Calculated properties

Q: What does r2SCAN meta-GGA give for an O atom (bonded to 3 In and 1 Zn; 3.08 Å from the defect) at interstitial H (charge -1; as H on metal; nearest metals In at 1.8 Å, In at 2.0 Å, Ga at 3.0 Å, Ga at 3.0 Å and In at 3.1 Å) in amorphous InGaZnO4 (a-InGaZnO4) (remark: such values missed their lab check; a learned potential made the glass; usually not the lowest form at this charge; includes a lasting rearrangement of the glass)?
A: The quadrupole coupling C_Q of ¹⁷O is -1.84 MHz and the field-gradient asymmetry η is 0.55.